| Formula | Symmetry | System | Functional | Remark | Result |
|---|---|---|---|---|---|
| (001)-oriented C49-TiSi2 surface | - | 3.6 Å film | r2SCAN+rVV10 | doubtful | average DOS within approximately ±0.2 eV of the Fermi level 0.617 states/eV per atom |
| CaCl2-type SiO2 | - | neutral native O interstitial (O(i)), under +0.8% of biaxial strain in the (100) plane, 24-atom cell, O-rich | MACE-MPA-0+D3(BJ) (machine-learned potential) | - | energy of formation 5.27 eV |
| marcasite FeTe2 | - | neutral Li in an interstitial position (Li(i)), 24-atom cell | r²SCAN | - | largest displacement of a host atom 0.113 Å |
| Cs3As5O9 | P31m | neutral As monovacancy (V(As)) (site 2 of 2), 34-atom cell, from the pure elements | PBE | doubtful | energy of formation 4.48 eV |
| Al4Zr2C5 | R-3m | - | r2SCAN+SOC | - | average DOS within approximately ±0.4 eV of the Fermi level 0.144 states/eV per atom |
| (11-20)-oriented CuPt-ordered In0.5Ga0.5P surface | R3m | 8.1 Å film | PBE0@PBE | - | ionization potential 6.05 eV |
| Pb2TeS | P4/mmm | - | PBE | doubtful: it includes the strain energy of another functional's geometry | PbTe–PbS mixing energy (Fm-3m endmembers as reference) 85.06 meV atom⁻¹ |
| Ba2TiO4 | I4/mmm | - | HSE06 | - | theoretical direct band gap 3.321 eV |
| (110)-oriented half-Heusler TiPtGe surface | - | 8.5 Å film | PBE | - | γ_surf 1.87 J/m^2 |
| ordered Ge0.5Si0.5O2 | P21/c | - | r²SCAN | doubtful: it includes the strain energy of another functional's geometry | ΔEf -2.36 eV atom⁻¹ |
| ordered Hf0.25Zr0.75N | Pm-3m | substitutional O impurity at the N site (O(N)) (next to 6 Zr), 1 in 16 | MACE-MPA-0 (machine-learned potential) | - | substitution energy E_sub -1.64 eV |
| HfZrSO3 | Amm2 | - | PBE | - | mean nearest-neighbour (NN) distance of sulfur for a coordination number of 3 2.529 Å |
| Co3Si2 | P-6m2 | (11-20) surface, 7.5 Å film | PBEsol | - | average DOS within approximately ±0.2 eV of the Fermi level 0.976 states/eV per atom; spin polarization near the Fermi level -33.94 %; maximum local spin moment 0.772 μB |
| CdMg2HgSTe3 | Pmm2 | - | MACE-MPA-0 (machine-learned potential) | - | ΔEf -0.66 eV atom⁻¹ |
| In3GaAs2Sb2 | Pm | neutral In interstitial, 32-atom cell | PBEsol | - | largest displacement of a host atom 1.576 Å |
| (0001)-oriented 1T-Li2MnO2 surface | - | 15.7 Å film | PBEsol+U | - | net magnetic moment μ 1.00 μB/atom |